{"compound": "RuMgLaBaO6", "space_group": "F-43m", "method": "r2SCAN meta-GGA", "theoretical density [g cm⁻³]": 6.57, "cohesive energy per atom [eV per atom]": 5.74}